Computed values

TASK predicts that the point defect Bi_W (site 1 of 3) in VW3N4 [Pmm2, No. 25] (1 of 12 replaced) has a density of states N(E) averaged over approximately EF ± 0.4 eV of 0.455 states/eV per atom.
HSE06 hybrid DFT predicts that the (001) surface of IrPTe [P21/c] (9.1 Å film) (remark: doubtful: it includes the strain energy of another functional's geometry) has an E_surf of 1.11 J m-2.
DFT (PBEsol) predicts that the (11-20) face of SrAuBi [P-6m2, No. 187] (d_slab = 14.3 Å) has an E_surf of 0.65 J m-2.
r2SCAN meta-GGA gives the point defect Vac_Y⁰ in Y2Ni4ZnAs3 [P-4m2, No. 115] (30-atom supercell, elemental reference states) an E_f of 4.24 eV.
r2SCAN+D3(BJ) predicts that the point defect Zn_Al in ScIn2AlN4 [P2/m, No. 10] (1 of 4 replaced) has a maximum local spin moment of 0.090 Bohr magnetons.
r2SCAN meta-GGA gives KNaCa2Br6 [R3, No. 146] an elastic stiffness coefficient c44 of 11.37 GPa, a highest Γ-point phonon frequency of the simulation cell of 204.2 cm-1, a Poisson's ratio (Hill) of 0.327, a longitudinal acoustic velocity (polycrystalline average) of 3.337 km s⁻¹, a transverse wave speed cT in a polycrystalline solid of 1.691 km s⁻¹ and a Debye temperature ΘD from the average sound velocity of 175.5 K.
HSE06 hybrid DFT gives the point defect I_Se in B3 beryllium selenide (1 of 27 replaced) a computed largest Eg near the Fermi energy of 3.428 eV and a computed ε(lowest unoccupied) − ε(highest occupied) of 0.000 eV. Experimentally, undoped BeSe (F-43m) has a band gap of 4.2 eV.
DFT (PBEsol) predicts that W2Mo8Cr [C2/m] has a density of states N(E) averaged over approximately EF ± 0.4 eV of 0.661 states/eV per atom.
revTPSS predicts that the point defect Cd_Sc in ScNi2AsO6 [R3, No. 146] (1 of 4 replaced) (remark: doubtful: it includes the strain energy of another functional's geometry) has a substitution energy of 6.82 eV.
HSE06 hybrid DFT gives ScCu3Ga2 [P63/mmc, No. 194] a density of states N(E) averaged over approximately EF ± 0.4 eV of 0.279 states/eV per atom.
DFT (PBEsol) predicts that the (001) face of Fe2Ir [Cmcm, No. 63] (d_slab = 4.0 Å) (remark: not the ground state) has a magnetic moment per atom of 1.81 μB/atom.
HSEsol gives Ho2O3 [P-3m1] (remark: not the ground state) a magnetic moment per atom of 1.60 μB/atom.
vdW-DF3-opt1 gives the (11-20) face of cesium hexafluoroaurate [R-3m, No. 166] (d_slab = 16.1 Å) an ionization potential (IP) of 8.86 eV.
r2SCAN meta-GGA predicts that the (101) face of ordered LaGa0.8Al0.2 [P4/mmm, No. 123] (d_slab = 14.6 Å) has an average nearest-neighbor distance ⟨dNN⟩ of 3.084 angstrom, a film thickness measured between the outermost atomic centers of 13.54 angstrom and a shortest interatomic distance of 2.787 angstrom.
HISS gives Pd4Au3Al [I4/mmm] a density of states N(E) averaged over approximately EF ± 0.4 eV of 0.173 states/eV per atom.
DFT (PBEsol) gives the point defect Ir_Sc in discandium carbide [P-3m1, No. 164] (1 of 18 replaced) a substitution energy of 0.47 eV.
WC gives the (100) surface of Mg2HgZnS4 [I-42m] (11.3 Å film) a computed band gap Eg of 2.04 eV.
DFT (PBEsol) predicts that a (11-20)-oriented film of LaYCu2Si2 (slab thickness of about 8 Å, surface indexed in the ordered cell) has an a-axis lattice constant of 7.177 angstrom, a unit cell dimension b of 7.777 angstrom, an average nearest-neighbor distance ⟨dNN⟩ of 2.538 angstrom and a height difference Δz between the highest and lowest atoms of 6.212 angstrom.
HISS predicts that the (11-20) face of SnGe4Se4Te [R3m, No. 160] (d_slab = 4.0 Å) (remark: doubtful: it includes the strain energy of another functional's geometry) has an E_surf of 0.15 J m-2.
MACE-MPA-0 (machine-learned potential) predicts that La3Pt3InGaSn [Pm, No. 6] has a transverse wave speed cT in a polycrystalline solid of 1.887 km s⁻¹ and a Debye temperature ΘD from the average sound velocity of 219.4 K.
HSE06 hybrid DFT gives LaFeCoB2 [I-4m2] an arithmetic mean of the Voigt and Reuss shear moduli of 82.14 GPa, an E_VRH of 206.7 GPa, a Poisson's ratio (Hill) of 0.258, a longitudinal acoustic velocity (polycrystalline average) of 6.047 km s⁻¹, a transverse wave speed cT in a polycrystalline solid of 3.454 km s⁻¹ and a Debye temperature ΘD from the average sound velocity of 482.5 K.
DFT-LDA gives the point defect W_Nb in NbRu3Si2 [P4/mmm, No. 123] (1 of 4 replaced) (remark: doubtful: it includes the strain energy of another functional's geometry) a substitution energy of 0.43 eV.
r2SCAN meta-GGA predicts that the (110) face of VWGeSi3 [P4mm, No. 99] (d_slab = 6.8 Å) has an E_surf of 2.17 J m-2.
HSE12s predicts that the point defect Vac_S⁰ in HfSnS2Te2 [P-3m1, No. 164] (24-atom simulation cell) has a density of states N(E) averaged over approximately EF ± 0.4 eV of 0.148 states/eV per atom.